First-principles data

* TiAlI6 [R3]: rVV10 heat of formation -1.06 eV per atom
* Sb2S3 [Pnma]: PBE+D3(BJ) heat of formation -0.38 eV per atom [experiment: formation enthalpy = -34.656 kcal/mol (antimonite, 298 K)]
* SrIn2 [P6/mmm]: r²SCAN (remark: doubtful) ⟨v_F⟩ 7.105 10⁵ m/s
* InGaSb2 [F-43m]: GGA-PBE (remark: doubtful: it includes the strain energy of another functional's geometry) heat of formation -0.12 eV per atom